Computed values

- Bi₆Se₄S₂Te₃ (space group C2/m, No. 12): r2SCAN+D3(BJ) average volume per atom 30.3 Å^3/atom
- Ru₃V₅ (space group P4/mmm, No. 123), +1.5% biaxial strain parallel to (001): r2SCAN+SOC average volume per atom 13.5 Å^3/atom
- Ca2OsBiO6 (space group R-3): r²SCAN average volume per atom 13.8 Å^3/atom
- Cr₂Sc₂CSi₂ (space group C2/m, No. 12), at 16 gigapascals: r²SCAN average volume per atom 13.0 Å^3/atom
- BaSrZrS4 (space group P21/m): HSE06 average volume per atom 29.6 Å^3/atom
- Zn₂Be₄Se₅Te (space group P3m1, No. 156), -0.5% biaxial strain parallel to (0001): PET-OMAD-S (machine-learned potential) average volume per atom 19.4 Å^3/atom
- NiPtCo₂Fe₆ (space group P4mm, No. 99): MACE-MPA-0 (machine-learned potential) average volume per atom 12.2 Å^3/atom
- NbTi₃C₂N₂ (space group R3m, No. 160), -3% strain applied along the [112̄0] axis: HSE06 average volume per atom 9.8 Å^3/atom